DFT results

| Compound | Space group | Method | Remark | Computed largest spacing between adjacent energy levels near the Fermi level [eV] | Computed energy of the lowest unoccupied state relative to the highest occupied state [eV] |
|---|---|---|---|---|---|
| KRuTeO6 | P312 | r2SCAN+D3(BJ) | not the ground state | 0.546 | 0.546 |